| compound | symmetry | system | functional | remark | result |
|---|---|---|---|---|---|
| reaction Al(CH₃)₂ClI* → Al(CH₃)ClI* + CH₃* on Al/Cu-terminated θ-CuAl₂(101) | - | - | harmonic transition-state theory on RPBE//rev-vdW-DF2 | an earlier saddle may be higher | log₁₀ of the forward rate constant k_f (s⁻¹) at 200 °C 5.6; log₁₀ of the forward rate constant k_f (s⁻¹) at 300 °C 6.9; log₁₀ of the forward rate constant k_f (s⁻¹) at 400 °C 7.8; common logarithm of the rate constant of the back reaction in s⁻¹ per site, at 300 °C and unit coverages 4.5 |
| gaseous MnMe2 | - | name: dimethylmanganese | G0W0@ωB97X-D3(BJ)//ωB97X-D3(BJ) | not checked against measurements | negative of the energy of occupied level 7 relative to vacuum, counted from the highest, degenerate levels grouped 13.3 eV; negative of the energy of occupied level 8 relative to vacuum, counted from the highest, degenerate levels grouped 13.3 eV; negative of the energy of occupied level 9 relative to vacuum, counted from the highest, degenerate levels grouped 13.9 eV; negative of the energy of occupied level 10 relative to vacuum, counted from the highest, degenerate levels grouped 21.2 eV |
| a Si dangling bond (backed by two Si and one O) near the interface of HfSiO4 on Si(001) | - | 0.6 Å into the Si from interface 2, the lower (001) face of Si against HfSiO4, total charge 0, reaction: Si-H + HF → Si-F + H2 | RPBE + transition-state theory with a kT/h prefactor | one path at one site in one model; an end point may not be fully relaxed; more than one step, with one saddle converged; HSE06 and r2SCAN have different tops; not checked against measurements | log10(k_forward [s⁻¹]), ZPE included, at 125 °C -1.9; log10(k_forward [s⁻¹]), ZPE included, at 400 °C 4.4; log10 of the backward rate constant in s⁻¹, including ZPE correction, at 125 °C -12.0; log10 of the backward rate constant in s⁻¹, including ZPE correction, at 400 °C -1.6 |
| amorphous SiO₂ with 1.4 × 10¹⁴ free OH groups/cm² | - | etch step (*O)SiF3 + HF(g) + HF(g) → *OH + HF(g) + SiF4(g) (HF breaking the last Si-O back bond, with a second HF as the proton's relay; once the site has reacted with 2 HF), reacting Si initially has nearest neighbors F at 1.56, 1.57 and 1.58 Å and O at 1.59 Å and loses its bond to the one at 1.59 Å, 1.45 nm² cell | r2SCAN+rVV10 | one patch of a glass that a learned potential made; one site of one small amorphous model; the surface is metastable, as it has a lower form | lower limit of the transition-state imaginary vibrational frequency 631 1/cm |
| orthorhombic GeSe | - | K in an interstitial position (Kᵢ) | DD-RSH-CAM | this charge state isn't settled | d_NN(K–Se) at q = +1 2.79 Å; d_NN(K–Se) at q = -1 2.83 Å |
| Si2N2O | Cmc21 | Be migration by the interstitial mechanism, path: the lowest for long-range travel along one line, charge +2 | r2SCAN meta-GGA | a rival form or path lies close; it may have changed its form; not checked against measurements | migration energy E_m at ΔV/V_0 = +1.5% (hydrostatic) 1.174 eV; E_m at +2% biaxial (001) in-plane strain 1.200 eV |
| Si monomer on Nb(100) | - | - | r2SCAN+rVV10 | this method missed its lab check on barriers | adatom migration barrier for hopping in the most favourable direction 1.980 eV; exchange-mechanism migration barrier of the adatom at the surface 2.010 eV |
| amorphous oxide of Ga and Zn in the atomic ratio 1:2 | - | O atom (bonded to 1 Ga and 2 Zn; 2.69 Å from the defect) at interstitial H (charge -1; as H on metal; nearest metals Zn at 1.6 Å, Zn at 1.6 Å, Ga at 3.0 Å, Zn at 3.5 Å and Zn at 3.6 Å) | HSE06 on r2SCAN geometries | such values missed their lab check; a learned potential made the glass; usually not the lowest form at this charge; includes a lasting rearrangement of the glass | ¹⁷O quadrupole coupling constant (C_Q) 4.90 MHz |
| ZrHF₃ + SiH₄ → ZrH₂F₂ + SiH₃F ligand-exchange transition state in the gas phase | - | on the singlet surface | ωB97X-D3(BJ) | - | Zr-F distance (breaking bond) 2.19 Å; Mayer bond order of the breaking Zr–F bond 0.34; Si-H distance (breaking bond) 1.68 Å; Mayer bond order of the breaking Si–H bond 0.53; forming Zr–H bond length 1.99 Å; forming-bond Zr-H Mayer BO 0.41 |
| Al(CH₃)₃ on dmap-precovered Al/Ni-terminated NiAl(110) (2.4 dmap/nm²) | - | 1.64 nm² cell, dmap: 1-dimethylamino-2-propoxide | rev-vdW-DF2 | this method missed its lab check on clean surfaces; the layer has a lower arrangement that the search missed; the clean surface's cell may differ in width; it binds differently on the clean surface | change in E_ads with respect to the pristine surface (positive = less strongly bound) 0.52 eV |
| wurtzite AlN | P6₃mc, #186 | As incorporated on the Al sublattice (AsAl), total spin moment of 0 μB in the 0 charge state and 1 μB in the -1 charge state | DD-r2SCAN | one charge is never the lowest (negative U); such values missed their lab check | emission bandwidth at 0 K for hole capture by a center of charge -1 0.55 eV |
| HfO₂(001) (monoclinic, clean surface) | - | ordered monolayer of the carboxylic acid C8H8O2 (R-COOH → RCOO* + H*, R = benzyl, H* on a surface anion) | optB88-vdW on rev-vdW-DF2 geometries | this kind of calculation missed its lab check; at one density or more, includes a rearrangement of the surface | packing density with the lower energy per molecule (2.53 vs. 3.79) 2.53 molecules/nm² |
| reaction Ni(Me-amd)2* → Ni(CH3NC(CH3)NCH2)(Me-amd)* + H* on Ni/Si-terminated NiSi(111) precovered with 2.6 H per nm² | - | 1.54 nm² cell, Me-amd: N,N'-dimethylacetamidinate | r2SCAN+rVV10//rev-vdW-DF2 | the same calculation in rev-vdW-DF2 missed its lab check on clean surfaces' barriers | energy barrier for the surface reaction from the adsorbed initial state 0.98 eV; transition-state energy relative to the gas-phase reactant -3.97 eV; difference in gas-referenced transition-state energy between the covered and clean surfaces (covered − clean) -0.11 eV |
| H₃O⁺-promoted hydrolysis of the Si–F bond of Si(OH)₃-F in aqueous acid | - | microsolvated by 2 extra waters, 1 mol/L etchant, associative route | ωB97M-V/C-PCM//B3LYP-D4 | this method missed its lab check; probably too high, as the hydronium must stay beside the bond | Gibbs free energy barrier at 25 °C (largest rise from the reactants or any preceding minimum) 88.4 kJ/mol; common logarithm of the transition-state theory (TST) rate per bond per second in 1 molar etchant at 25 °C -2.7 |
| formation of Cl⁻ and neutral NbCl₄(thf) by DEA to NbCl₅(thf) in the gas phase | - | thf: tetrahydrofuran | ωB97M-V//ωB97X-D3(BJ) | not checked against measurements | 0 K thermochemical limit for the reaction -0.87 eV |
| alpha-quartz GeO2 | P3121 | S on O's site, net spin 1 μB at charge +1 and 0 μB at charge 0 | HISS | the same atoms are lower as another defect; such barriers missed their lab check, and real ones can be far lower | E_b,p (classical, CC diagram, q = 0 before capture) 0.38 eV; Marcus barrier height for hole trapping at the defect with charge 0 0.30 eV |
| beta-Ga₂O₃ | - | Be incorporated on the Ga sublattice (BeGa), charge 0, spin 1/2, on the Ga site with 4 O at a mean 1.84 Å, about Cs symmetry, nucleus: O with 1 Be at 1.98 Å and 2 Ga at 2.09 Å, with the most spin | r2SCAN on HSE06 geometries | in a test radical the isotropic part was over 25% off the all-electron value | ¹⁷O Fermi contact term -102 MHz; ¹⁷O anisotropic HFCC A_aniso (A∥ = A_iso + 2A_aniso) -124 MHz |
| Si dangling bond backed by N_2O, with added S, in the interface region of Si₄O₅N₂ on a Si(001) substrate | - | 1.9 Å from interface 1 on the amorphous Si₄O₅N₂ side | HSE06 hybrid DFT | one site in one model | total spin magnetisation in charge state 0 1 μB; d(S–Si), shortest bond of the S atom, q = 0 2.104 Å; IAO partial charge on S (charge state 0) -0.22 e; largest Hirshfeld atomic magnetic moment, on S, in charge state 0 0.80 μB |
| amorphous phase of In-Ga-Zn-O with 5:1:6 cation stoichiometry | - | H atom (neighbours Zn at 1.58 Å (which has 3 O), In at 2.00 Å (4 O); nearest O at 2.45 and 2.76 Å) at an O vacancy holding one H (charge 0; as H on metal; the missing O was bonded to 2 In and 2 Zn; nearest metals In at 1.7 Å, In at 2.1 Å, Zn at 2.5 Å, Zn at 2.7 Å and Zn at 2.9 Å) | HSE06 on r2SCAN geometries | a learned potential made the glass; it may ionize in a larger cell; this form is never the stable one in HSE06 | spin-up minus spin-down s-electron count in the atomic PAW sphere 0.017 electrons |
| beta-Si3N4 | P63/m | B on Si's site next to C on N's site, on the N site with 3 Si neighbours at a mean 1.74 Å, net spin 1 μB at charge -1 and 0 μB at charge -2, in a metastable form at charge -1 | HSE06 hybrid DFT | the pair isn't bound at some charges; such values missed their lab check | structural relaxation energy of the q = -1 state from the atomic positions of the q = -2 state 0.81 eV; HR factor, q = -1, starting at the q = -2 geometry 10; effective harmonic phonon energy of the q = -1 potential energy curve in the -1/-2 configuration coordinate diagram 71 meV; structural relaxation energy of the q = -2 state from the atomic positions of the q = -1 state 0.79 eV; HR factor, q = -2, starting at the q = -1 geometry 9.7; effective harmonic phonon energy of the q = -2 potential energy curve in the -1/-2 configuration coordinate diagram 71 meV |
| clean cubic TaN(100) in a distorted geometry | - | C atom (bonded to 3 H and Pt; C-Pt 2.03 Å) of intact adsorbed Pt(MeCp)Me3, coverage 0.65 × 10¹⁴ cm⁻² | PBEsol ΔSCF on r2SCAN+rVV10 geometries | its lab check passed, but had no case like this; the thin slab distorts; the surface is metastable, as it has a lower form; partly dissociated, with a bond stretched by over 18%; the slab is probably too thin, so it may be 0.4 eV off | BE(C 1s) relative to the Fermi edge with single-line experimental calibration 284.58 eV |
| Ir(EtCp)(chd) adsorbed on Ir(211) precovered with 5.5 H per nm² | - | 1.82 nm² cell, chd: 1,3-cyclohexadiene | rev-vdW-DF2 | an adsorbate's ring lies on the surface, and has nearly left its metal | nearest-neighbour distance from adsorbate Ir to surface Ir 2.64 Å; minimum bond length from adsorbed-species carbon to surface iridium 2.12 Å; longest C–C bond in the adsorbed species 1.53 Å; max. Ir-C bond length (adsorbate) 2.27 Å |
| Ni substituting for Ru at the RuAl(110)/Si-terminated 3C-SiC(111) coincidence interface | - | interfacial solute density of one atom per 1.64 nm², 13:20 surface cells in coincidence at 16.1°, SiC side strained by 0.8% and -1.3% | RPBE | not checked against measurements; an idealized interface, with no sites tried inside the SiC | energy change on moving the solute from a substitutional site in bulk RuAl to the most stable segregation site -0.18 eV |
| uncovered (111) face of aluminum | - | Sn atom (bonded to 2 N, and to Al of the surface) of intact adsorbed Sn(NMe2)4, coverage 0.91 × 10¹⁴ cm⁻² | RPBE ΔSCF on r2SCAN+rVV10 geometries | not checked against measurements; partly dissociated, with a bond stretched by over 18%; at best metastable, as a reacted form is lower | core-level Sn 3d5/2 binding-energy shift (relative to Sn bonded to 4 N in gaseous Sn(NMe2)4, after adding the adsorbate-free surface's work function) -2.08 eV |
| initially bare α-MoO3(010), after replacing 5.4 O per nm² by 2 Cl each | - | 1.29 nm² cell | r2SCAN+rVV10 | a rebuilt layer, which a real surface needn't reach; from a provisional projection; the slab may be too thin | Cl-Mo ICOHP (avg.), added Cl attached to 1 Mo -4.51 eV; mean ICOBI per Cl–Mo bond, added Cl with 1 Mo neighbors 0.84 |
| vitreous GeSe₂ | - | one CO molecule, energetically preferred site in one glass model, centered 3.2 Å from the nearest atom of the unperturbed network, closest approach C–Se at 3.22 Å | r2SCAN+rVV10 | not checked against measurements; a learned potential made the glass | solution energy E_sol (gas-phase reference, negative = bound) -0.21 eV; ΔZPE of dissolution 0.03 eV |
| amorphous oxide of In and Zn in the atomic ratio 2:1 | - | In atom (bonded to 6 O; to 5 O without the defect; 3.00 Å from the defect) at interstitial H (charge -1; as a hydroxyl; nearest metals Zn at 2.4 Å, Zn at 2.5 Å, In at 2.7 Å, In at 2.8 Å and In at 3.0 Å) | r2SCAN meta-GGA | not checked against measurements; a learned potential made the glass; metals trap two of the electrons, and in HSE06 such forms are almost never as stable as charge +1; includes a lasting rearrangement of the glass; without the cell's charged background, about 0.2 eV higher per unit of positive charge; with the core hole its sign may differ | In 1s binding energy shift in the initial-state approximation, relative to the In mean in the pristine film -0.46 eV; initial-state indium 1s core-electron binding energy minus that of the same atom without the defect -0.19 eV |
| clean In₂O₃(111) (bixbyite, space group Ia-3) | - | F atom (bonded to 3 In of the surface) of reacted F2 (split into 2 × F (on In)), coverage 0.56 × 10¹⁴ cm⁻² | r2SCAN on r2SCAN+rVV10 geometries | other products may be lower | ground-state Bader charge of F -0.77 e; F Bader charge (core-hole state, incl. hole charge) -0.05 e; increase in the adsorbate's Bader electron population with the core hole (an overestimate of the charge transfer) 0.26 |
| bare Ge(100), with buckled dimers (p(2×2)) | - | etch step (*Ge)2(*GeI)GeI → the surface without it + GeI2(g) (GeI2 leaving, with its neighbour's I; once the site has reacted with 1 I2), 1.28 nm² cell | r2SCAN+rVV10 | a structure isn't fully relaxed; the saddle covers only part of the step | germanium-iodine distance in the transition-state geometry, for the bond that forms 2.91 Å; interatomic Ge-I distance in the activated complex (bond cleaved by the reaction) 2.76 Å; Ge-Ge distance at the transition state (a bond that the reaction breaks, shortest of 3) 2.49 Å; Ge-Ge distance at the transition state (a bond that the reaction breaks, longest of 3) 3.36 Å; lower limit of the imaginary vibrational frequency at the transition state 118 1/cm |
| clean RuAl(110) | - | surface Al atom (bonded to 6 Ru and 3 Al, and to C and 2 Co of the adsorbate; level with the adsorbate-free surface's top heavy atom) beside intact adsorbed dicobalt hexacarbonyl tert-butylacetylene, coverage 1.00 × 10¹⁴ cm⁻² | PBEsol ΔSCF on r2SCAN+rVV10 geometries | its lab check passed, but had no case like this; partly dissociated, with a bond stretched by over 18%; its calibration, in a metal, may not carry over; at best metastable, as a reacted form is lower | BE(Al 2p3/2) relative to the Fermi edge with single-line experimental calibration 72.15 eV |
| Ti-site Hf in amorphous Ru₅₀Ti₅₀ | - | avg. over sites | r2SCAN meta-GGA | not checked against measurements; a learned potential made the glass; only 1 site gave a value | energy of substitution with Hf and Ti chemical potentials taken from the bulk elements 0.31 eV |
| Ge-alloyed polar Pca2₁ Hf₀.₇₅Zr₀.₂₅O₂ with Ge on 6.25% of cation sites | - | all stresses relaxed to zero, one SQS model Hf₂₃Zr₇Ge₂O₆₄, homogeneous (not domain-wall) switching with polar and spacer layers swapped | r2SCAN+rVV10 | not checked against measurements | reaction energy of polarization switching, E_final − E_initial, without dopant rearrangement -1.9 meV per formula unit; c-axis spontaneous polarization, half the polarization change on switching 44.6 μC cm⁻² |